Calculated properties

[MACE-MPA-0 (machine-learned potential)] Y2InGa2As5 (#107): mean atomic volume = 22.6 Å³/atom
[DFT (r2SCAN)] NiAs-type BaO (#194), pressurized to 16 GPa (remark: doubtful: two programs disagree under PBEsol): reciprocal of the direction-averaged inverse hole effective mass = 1.029 m0
[MACE-MPA-0+D3(BJ) (machine-learned potential)] Na3ReO4 (#44): softest optical mode frequency at q = 0 (negative if unstable) = -91.85 cm⁻¹
[M06-2X] Tl2NbO3F (I4mm), -1% uniaxial strain along [100]: computed energy gap = 5.86 eV
[DFT (r2SCAN)] CoPt6Ni5 (Immm): enthalpy of formation = -0.14 eV/atom
[DFT (PBEsol)] CdSnSb2 (Pmn21): density of electronic states g(E) within roughly 0.4 eV on either side of the Fermi level = 0.159 states/eV per atom, ΔE vs. I-42d order = 33.74 meV atom⁻¹
[PET-OMat-S (machine-learned potential)] ordered ZrSe0.75S0.25 (#5): bulk modulus B = 120 GPa
[r²SCAN+rVV10] Hf3FeIr2 (#123): spin polarisation in the vicinity of the Fermi level = 29.66 %, largest single-site spin moment (m_max) = 1.686 μB